When monoclinic PbSnSSe (P2/m) is calculated with GAM (remark: doubtful), the electron band mass is 0.19 m0.

When Rb2NaInI3Cl (Pm) is calculated with DFT-r2SCAN, the electron band mass is 0.61 m0.

When cubic strontium palladium fluoride (SrPdF6) (Fm-3m) is calculated with r2SCAN+D3(BJ) (remark: doubtful), the electron band mass is 1.74 m0.

When Mg2SiGeAs4 (I-4) is calculated with SG4 (remark: doubtful), the electron band mass is 0.53 m0.

When InGa2PAs2 (I-4m2) is calculated with DFT-PBEsol, the electron band mass is 0.03 m0.

When trigonal barium silver telluride (BaAg2Te2) (P-3m1) is calculated with mBEEF, the electron band mass is 0.15 m0.

We ran mBJ on tetragonal BeZn2S2Se (I-4m2) and found that its electron band mass is 0.27 m0.

We ran TASK on tetragonal beryllium magnesium telluride (BeMg3Te4) (I-42m) and found that its electron band mass is 0.38 m0.

When In2Al3As3Sb2 (Imm2) is calculated with DFT-r2SCAN, the electron band mass is 0.09 m0.

When SrHfV2O8 (C2/m) is calculated with vdW-DF2, the electron band mass is 1.29 m0.

When hexagonal cesium rubidium lanthanum oxide (CsRbLa2O4) (P-6m2) is calculated with DFT-PBEsol, the electron band mass is 0.63 m0.

We ran DFT-PBEsol on triclinic BaCaGe4O10 (P1) and found that its electron band mass is 0.33 m0.

We ran rVV10 on trigonal lead cadmium iodide (Pb2CdI6) (P-31m) and found that its electron band mass is 0.41 m0.

When HfZrGe2O8 (I-4m2) is calculated with DFT-PBEsol, the electron band mass is 0.49 m0.

We ran r2SCAN+SOC on rhombohedral Al5N2P3 (R3m) (remark: doubtful: the gap is so narrow that the bands may be inverted) and found that its electron band mass is 0.20 m0.

We ran DFT-PBEsol on InBiS3 (Pnma) and found that its electron band mass is 0.35 m0.

When BeO2 (Pa-3) is calculated with DFT-HSE06, the electron band mass is 1.39 m0.

When tetragonal Zn2AsBr (P-4m2) is calculated with TASK, the electron band mass is 0.19 m0.

We ran r2SCAN+D3(BJ) on Sn5GeAs6 (Cm) and found that its electron band mass is 0.11 m0.

When rhombohedral Ca2BN2Cl (R-3m) is calculated with DFT-PBEsol, the electron band mass is 0.44 m0.

We ran vdW-DF3-opt2 on trigonal Mg2Be4S3Se3 (P3m1) and found that its electron band mass is 0.63 m0.

We ran DFT-r2SCAN on hexagonal lithium tantalum selenide (LiTaSe2) (P-6m2) and found that its electron band mass is 0.58 m0.

We ran optB86b-vdW on orthorhombic Al5PBi2Sb2 (Imm2) and found that its electron band mass is 0.06 m0.

When Mg6ZnO7 (I4/mmm) is calculated with TASK, the electron band mass is 0.55 m0.